Calculated properties

Mo(110) with no preadsorbed species, band of the Si-H stretch of SiH bonded to four Mo (one mode per cell) at the reacting site before the step SiH2* → SiH* + H* (earlier: SiH4 dissociates at its bond to H, then the fragment gives H to the face), simulation cell of 1.1 nm² | rev-vdW-DF2 (remark: such values missed their lab check in r2SCAN+rVV10) | harmonic frequency ω: 2111 cm-1
an O vacancy near the interface of Al2SiO5 on GaN(0001), 5.0 Å into the amorphous Al2SiO5 from interface 1, the Ga face, (0001), of GaN against Al2SiO5, total charge 0, reaction: the O vacancy + H2 → 2 H on its cations | r2SCAN + transition-state theory with a kT/h prefactor (remark: one path at one site in one model; may include a change elsewhere in the stack; not checked against measurements) | log10 of the forward rate constant (s⁻¹) from the ZPE-corrected barrier at 125 °C: -9.0 | log10 of the forward rate constant (s⁻¹) from the ZPE-corrected barrier at 400 °C: 0.2 | log10(k_rev/s⁻¹) with zero-point energy correction at 125 °C: -16.3 | log10(k_rev/s⁻¹) with zero-point energy correction at 400 °C: -4.1
bare Si(100) slab with p(2×2) dimer buckling, W atom (in Cl3W; bonded to 3 Cl, and to 4 Si of the surface) of reacted WCl5 (split into Cl3W (on Si) and 2 × Cl (on Si)), at a coverage of 0.85/nm² | r2SCAN ΔSCF on r2SCAN+rVV10 geometries (remark: not checked against measurements; other products may be lower; less sure, as electrons probably drifted into a level that the hole pulls down; about the mean of a spin-split line; less sure for a transition metal in a compound) | W 4f7/2 CLS relative to W coordinated to 6 F in an isolated WF₆ molecule: -8.33 eV | W 4f7/2 core-level shift minus its initial-state part, relative to W bonded to 6 F in gas-phase WF₆: -3.77 eV
alpha-Al₂O₃, Ge_{Al}–V_{O} pair, spin-polarized, total moment 0 μB at charge state +3 and 1 μB at charge state +2, not the lowest-energy structure but a metastable one at charge state +2 | r2SCAN (remark: one charge is never the lowest (negative U); the pair isn't bound at some charges) | mass-weighted displacement ΔQ between charge states +3 and +2: 2.08 amu^½ Å | maximum atomic displacement between charge states +3 and +2: 0.17 Å
monoclinic HfO₂, Ca_{Hf}–N_{O} pair, global-minimum configuration found for each charge state | DD-r2SCAN (remark: the supercell may bias an open shell's anisotropy; not checked against measurements) | formation energy sensitivity to equibiaxial tensile strain in the (001) plane for the defect with charge 0, ∂E_form/∂ε: -170 meV/% | strain derivative of the defect formation energy under uniaxial tension along [100], charge state 0: -61 meV/%
Si₂CN₄ (space group Aea2), Sr_{Si} center | HSE06 (remark: the host's gap may be too narrow) | (4+/2+) defect level above the top of the valence band: 0.65 eV | (4+/2+) defect level below the bottom of the conduction band: 5.13 eV | (−/2−) defect level above the top of the valence band: 1.89 eV | (−/2−) defect level below the bottom of the conduction band: 3.89 eV
intermetallic Ru₂Al₃ (space group I4/mmm), helium trapped by the aluminum vacancy, lowest inequivalent Al site, He nearest neighbours: 9 Al, 5 Ru, including creation of the vacancy, He from He(g), removed Al relative to pure Al | r2SCAN (remark: not checked against measurements) | heat of solution without zero-point correction: 4.99 eV | solution energy E_sol including zero-point energy: 5.08 eV
cubic BN, vanadium in an interstitial position, ground-state configuration along the migration path | HSE06 (remark: a rival form or path lies close; not checked against measurements) | relaxation volume ΔV_rel of the +2 charge state, Fermi energy at the valence band edge: 18.7 Å^3 | ΔV_rel (q = +2, E_F = E_C): 19.7 Å^3
wurtzite AlN (space group P63mc), Mg on Al's site next to Zr on Al's site, charge +1, spin 1/2, about Cs symmetry, nucleus: N with 4 Al at 1.89 Å, 2.9 Å from the atom with the most spin | HSE06 | ¹⁴N A-tensor eigenvalue of smallest magnitude: -0.88 MHz | ¹⁴N principal hyperfine coupling constant (middle by magnitude): -0.91 MHz | ¹⁴N HFC tensor principal value of greatest magnitude: 8.92 MHz | part of the ¹⁴N hyperfine constant a_iso due to core-electron spin polarization: -3.15 MHz
baddeleyite (ZrO₂), Cl_{O}–Ga_{Zr} pair, charge -1, spin 1/2, on the O site with 3 Zr at a mean 2.09 Å, about C1 symmetry, nucleus: Zr with 6 O at 2.12 to 2.29 Å and 1 Cl at 2.51 Å, with the most spin | PBEsol on HSE06 geometries (remark: hardly checked against measurements for such a metal; this charge is never the stable one; the orbital term is left out, and may be large; the isotropic part lacks core polarization) | anisotropic component (A∥ − A_iso)/2 of the ⁹¹Zr hyperfine tensor: -9.14 MHz
insertion channel of the gas-phase SiHCl + SiH₂Cl₂ reaction leading to SiH₂ClSiHCl₂ | transition-state theory with Eckart tunneling on ωB97M-V//ωB97X-D3(BJ) (remark: this method missed its lab check on rates; overstated, as the saddle lies below the reactants; may be far slower at low pressure) | high-pressure-limit log₁₀(reaction efficiency per collision) at 100 °C: -5.8 | high-pressure-limit log₁₀(reaction efficiency per collision) at 200 °C: -5.6 | high-pressure-limit log₁₀(reaction efficiency per collision) at 300 °C: -5.5 | high-pressure-limit log₁₀(reaction efficiency per collision) at 400 °C: -5.4
reaction Al(iPr-amd)(C2H5)* → Al(iPr-amd)* + C2H5* on Al/Cu-terminated η2-CuAl(001) (axes b < c < a), iPr-amd: N,N'-diisopropylacetamidinate | RPBE//rev-vdW-DF2 (remark: this method puts whole depositions too far uphill) | ΔE of reaction with adsorbates at infinite separation: 0.13 eV
amorphous indium-zinc oxide (1:2 In:Zn), Zn atom (bonded to 4 O at 1.93 to 2.10 Å), melt-quench model no. 3, without defects | r2SCAN with semicore states (remark: such values missed their lab check; a learned potential made the glass) | C_Q (e²qQ/h) of ⁶⁷Zn: 44.6 MHz
polar orthorhombic (Pca21) HfO₂ with Lu on 6.25% of the cation sites and compensating vacancies on 1.56% of the O sites, (111) film, +2% biaxial strain, Hf₃₀Lu₂O₆₃ SQS cell, homogeneous polarization switching via the tetragonal phase | HSE06 on r2SCAN+rVV10 geometries (remark: not checked against measurements) | transition-state energy for polarization switching, relative to the initial polar state: 52.6 meV per formula unit
amorphous indium-zinc oxide (1:3 In:Zn), O atom (neighbours Zn at 1.87 Å (which has 3 O), Zn at 2.02 Å (4 O), Zn at 2.08 Å (4 O), In at 2.26 Å (5 O); 1.49 Å from the defect) at an O vacancy (charge +2; the missing O was bonded to 1 In and 3 Zn; nearest metals Zn at 2.1 Å, Zn at 2.1 Å, In at 2.5 Å, Zn at 2.8 Å and In at 3.3 Å) | r2SCAN ΔSCF (remark: not checked against measurements; a learned potential made the glass; without the cell's charged background, about 0.2 eV higher per unit of positive charge) | ΔE_B(O 1s) with respect to the pristine-film O average: 1.05 eV
Cu(100) with no preadsorbed species, band of the antisymmetric C-H stretch of CH3 bonded to Si (6 modes per cell) at the reacting site after the step SiMe3(NMe2) → SiMe3* + NMe2*, simulation cell of 1.0 nm² | r2SCAN+rVV10 (remark: such values missed their lab check in r2SCAN+rVV10; the product may have lower forms) | harmonic vibrational frequency (intensity-weighted average): 3052 cm-1 | anharmonic frequency (Morse estimate): 2921 cm-1 | harmonic vibrational frequency upon H-to-D isotopic substitution: 2257 cm-1
bare (111) surface of cubic bixbyite Y₂O₃, etch step *YBr + HBr(g) → *YBr-Br + H (on 1 O) (HBr splitting its H-Br bond; once the site has reacted with 1 HBr), in-plane cell area of 1.94 nm² | r2SCAN+rVV10 | vacuum-referenced highest occupied eigenvalue of the slab prior to the step: -5.81 eV | E_LUMO (slab, before reaction, vs. vacuum): -2.29 eV | dipole change Δμ per cell along the outward surface normal (adsorbed-product state minus starting surface): -0.67 e Å
α-cristobalite SiO₂(101) slab bearing 4.9 single silanols (≡Si-OH) per square nanometer of surface, band of the Si-O stretch of OH bonded to Si (mixed with the motion of the slab's own bonds; the lower in wavenumber of 2 such; one mode per cell) at the reacting site after the step O-SiMe3* + AlMe2(OiPr) → O-AlMe(OiPr)* + SiMe4 (earlier: SiMe3(NMe2) binds at O-H and loses NMe2 as HNMe2), simulation cell of 1.6 nm² | rev-vdW-DF2 (remark: such values missed their lab check in r2SCAN+rVV10; the product may have lower forms) | harmonic frequency ω: 888 cm-1
amorphous Al3O3N, reaction Al-N + HCl → Al-Cl + H-N of one molecule with one Al-N bond, at one 1.87 Å bond picked for a low transition state, with the attacked Al bonded to 2 O and 2 N, and the leaving N to 4 Al at angles of 82°, 110° and 156° to the bond, before the molecule comes | r2SCAN+rVV10 (remark: a learned potential made the glass) | atoms-in-molecules (AIM) charge on the Al undergoing attack: 2.45 e | Bader charge q(N) of the leaving atom: -2.39 e
gas-phase addition Ta((CH₃)₃CN)(N(CH₃)₂)3 + HCl → Ta((CH₃)₃CNH)(N(CH₃)₂)3Cl | ωB97X-D3(BJ) | q_Hirshfeld(Ta) in the product: 0.70 e
magnesium oxide (MgO), Tc_{Mg} center, charge +3, spin 1, about D4h symmetry, nucleus: O with 1 Tc at 2.01 Å and 5 Mg at 2.16 to 2.28 Å, 2.01 Å from the atom with the most spin, mean of 2 alike | HSE06 | ¹⁷O A-tensor eigenvalue of smallest magnitude: 6.40 MHz | principal component of A(¹⁷O) with the second-largest magnitude: -8.00 MHz | largest-magnitude principal value of the ¹⁷O hyperfine tensor: -8.00 MHz | core contribution to the ¹⁷O Fermi contact term: 6.22 MHz
amorphous indium-gallium oxide (3:1 In:Ga), In atom (neighbours O at 2.11, 2.12, 2.14, 2.17, 2.21 and 2.57 Å; nearest metal In at 3.22 Å; 2.6 Å from the defect) at interstitial H (charge +1; as a hydroxyl; nearest metals Ga at 2.4 Å, In at 2.6 Å, In at 2.7 Å, In at 2.8 Å and In at 3.1 Å) | HSE06 on r2SCAN geometries (remark: such values missed their lab check, which had only other elements; a learned potential made the glass) | ¹¹⁵In nuclear quadrupole coupling constant (C_Q): -151 MHz | quadrupolar asymmetry parameter η_Q: 0.41
amorphous indium-gallium oxide (2:1 In:Ga), O atom (neighbours Ga at 1.82 Å (which has 5 O), Ga at 1.91 Å (6 O), In at 2.15 Å (6 O)), defect-free, melt-quenched sample 3, broadened by 1 eV, energy scale aligned to the experimental peak of ZnO | r2SCAN with a full core hole (remark: not checked against measurements; a learned potential made the glass) | oxygen K-edge photoabsorption cross section at peak 1 of 2: 0.94 Mb | O K-edge XAS peak cross-section (peak 2 of 2): 0.89 Mb
Nb at the Σ11 (113)[11̄0] symmetric tilt grain boundary of fcc Rh, substitutional at the most compressed Rh site, one solute per 0.84 nm² | r2SCAN (remark: this method missed its lab check) | segregation energy relative to a substitutional site in bulk Rh (negative = favorable segregation): 0.04 eV
gas-phase oxidative addition of GeH₄ to Pt(CH₃)₂(CO) to form PtH(GeH₃)(CH₃)₂(CO) | CCSD(T)//ωB97X-D3(BJ) (remark: the same calculation in ωB97M-V missed its lab check on transition metals' reaction enthalpies; a species has a lower, rearranged form; the bond is only partly broken in the product) | enthalpy of reaction at 298 K: -82.6 kJ mol⁻¹
antipolar orthorhombic (Pbca) HfO2 with Ti on 12.5% of the cation sites, clamped to the polar phase's (111) plane at +2% biaxial strain, in its own lowest orientation, one quasi-random Hf28Ti4O64 cell | r2SCAN+rVV10 | average AIM (Bader) charge of Ti: 2.36 e | average AIM (Bader) charge of Hf: 2.73 e | average AIM (Bader) charge of O: -1.34 e
the reaction SiI* → I* + Si* on Si-terminated HfSi(210) (axes b < c < a) | harmonic transition-state theory on RPBE//rev-vdW-DF2 | log10 k_f(200 °C) in s⁻¹: 11.3 | log10 k_f(300 °C) in s⁻¹: 11.5 | log10 k_f(400 °C) in s⁻¹: 11.6 | log10 of the reverse rate coefficient in s⁻¹ per surface site at 300 °C, for unit coverages of the reacting species: 7.7
the reaction Si3H8* → SiH3SiH2SiH2* + H* on Si-terminated tetragonal MoSi2(112) precovered with 14.5 F per nm², 1.24 nm² cell | harmonic transition-state theory on rev-vdW-DF2 (remark: this method missed its lab check on clean surfaces' barriers; the layer has a lower arrangement that the search missed; the barrier may be far too high, as the path may not begin at the reactant's lowest pose; the surface itself rearranges; counts from the reactant's rearranged layer; the top may be too high, as its layer is in a higher form than the reactant's; may include a further rebuilding of the surface) | base-10 logarithm of the reaction probability per incident gas molecule at 300 °C, if not blocked by the layer: -15.0
second intermediate of the Si(OH)₂F–OSi(OH)₃ cluster (modelling SiO₂) during acid hydrolysis of its Si–O bond with H₃O⁺ in water, 4 further explicit waters, etchant at 1 mol/L, associative path; at this point: adduct | B3LYP-D4/C-PCM | length of the Si–O bond to the leaving group: 1.723 Å
Nb-substituted Pd(111) (one host atom replaced in the top layer) | rev-vdW-DF2 | height of Nb relative to the top atomic plane of the clean surface: -0.21 Å | Nb displacement from the ideal lattice site: 0.21 Å | nearest Nb–Pd separation: 2.58 Å | Bader charge on Nb: 1.42 e | Δr_max (host atoms): 0.07 Å
bare zinc-blende ZnS(110), etch step *SH + *SH → *S + H2S(g) (H2S forming from SH and a neighbouring SH; once the site has reacted with 2 HF), 1.22 nm² cell | HSE06-D3(BJ)//r2SCAN+rVV10 (remark: not checked against measurements; a higher saddle may lie on the way; a lower path may exist; the initial surface may have a lower form; the saddle covers only a later part of the step; the saddle covers only part of the step; the saddle may be that of another motion) | barrier for the reverse step, starting from the adsorbed products: 1.91 eV
ZrSiO₄ (space group I4₁/amd), V_{Si}–Hᵢ pair, charge -3, C1 but nearly Cs symmetry, local vibrational mode: the only one, mainly a stretch of O-H | r2SCAN | mode kinetic energy fraction on the defect H: 0.94 | fractional contribution to the kinetic energy of the mode from one oxygen atom located 0.98 Å from the defect hydrogen: 0.06 | angle of the mode eigenvector to the crystallographic c axis at the defect's hydrogen atom: 31 deg